Simulation summary

CuAu-I ordered InGaAs2 | an estimate of the branch point (r2SCAN+rVV10) | branch-point energy E_BP above the valence-band edge: 0.25 eV
Ca3GaAs3 (space group Pnma, orthorhombic) | an estimate of the branch point (r2SCAN) | branch-point energy E_BP above the valence-band edge: 0.28 eV
CuAu-ordered GaAlAs2 (space group P-4m2, tetragonal) | an estimate of the branch point (r2SCAN) | branch-point energy E_BP above the valence-band edge: 0.55 eV
rock-salt PbTe (space group Fm-3m) | an estimate of the branch point (r2SCAN+rVV10) | branch-point energy E_BP above the valence-band edge: 0.41 eV
orthorhombic zinc silicon nitride (space group Pna21, orthorhombic) | an estimate of the branch point (r2SCAN) | branch-point energy E_BP above the valence-band edge: 2.42 eV
orthorhombic ZnSnN2 (space group Pna21) | an estimate of the branch point (r2SCAN) | branch-point energy E_BP above the valence-band edge: 1.32 eV
NiAs-type beryllium selenide | an estimate of the branch point (r2SCAN) | branch-point energy E_BP above the valence-band edge: 0.43 eV
CuPt-ordered Ga2AsP (space group R3m, rhombohedral) | an estimate of the branch point (r2SCAN+rVV10) | branch-point energy E_BP above the valence-band edge: 0.23 eV
BaZnAsF (space group P4/nmm) | an estimate of the branch point (r2SCAN) | branch-point energy E_BP above the valence-band edge: -0.07 eV
In2GeSe (space group I-42d, tetragonal) | an estimate of the branch point (r2SCAN+rVV10) | branch-point energy E_BP above the valence-band edge: 0.34 eV
MgZnS2 (space group P-4m2) | an estimate of the branch point (r2SCAN) | branch-point energy E_BP above the valence-band edge: 2.06 eV
Ba4P2O (space group Cmce) | an estimate of the branch point (r2SCAN+rVV10) | branch-point energy E_BP above the valence-band edge: 0.78 eV
InGa2N3 (space group Cmc21) | an estimate of the branch point (r2SCAN+rVV10) | branch-point energy E_BP above the valence-band edge: 1.70 eV
Ba3Ga4O9 (space group P-1) | an estimate of the branch point (r2SCAN) | branch-point energy E_BP above the valence-band edge: 2.71 eV